| compound | symmetry | case | method | remark | result |
|---|---|---|---|---|---|
| β-Ga₂O₃ | C2/m, monoclinic | N_{O}, O site surrounded by 3 Ga atoms averaging 1.87 Å away, m_tot(q = +1) = 0 μB, m_tot(q = 0) = 1 μB | HISS | a lower electronic state was found; such values missed their lab check | energy released on relaxing charge state +1 from the equilibrium geometry of charge state 0 to its own 2.68 eV |
| splitting of chemisorbed SiBr₂Cl into adsorbed SiBrCl and a bromine adatom on Si-terminated C54-type TiSi₂(111) | - | - | harmonic transition-state theory on rev-vdW-DF2 | this method missed its lab check on barriers | log10 of the forward rate constant in s⁻¹ at 200 °C 11.2; log10 of the forward rate constant in s⁻¹ at 300 °C 11.4; log10 of the forward rate constant in s⁻¹ at 400 °C 11.6; log10 of the reverse rate coefficient in s⁻¹ per surface site at 300 °C, for unit coverages of the reacting species 10.6 |
| amorphous InGaZnO_x (In/Ga/Zn molar ratio 1/4/1) | - | O atom (bonded to 2 In, 1 Ga and 1 Zn; 3.30 Å from the defect) at an O vacancy holding one H (charge +1; as H on metal; the missing O was bonded to 3 Ga; nearest metals Ga at 1.8 Å, Ga at 2.0 Å, Ga at 2.2 Å, Ga at 3.1 Å and Zn at 3.1 Å) | r2SCAN meta-GGA | such values missed their lab check; a learned potential made the glass | ¹⁷O C_Q -3.58 MHz; EFG asymmetry parameter η 0.53 |
| gas-phase dissociative ionization e⁻ + Si(nPr) → Si + nPr⁺ (rearranged) + 2 e⁻ | - | - | r2SCAN-D4//ωB97X-D3(BJ) | not checked against measurements | 0 K thermochemical threshold energy 9.90 eV |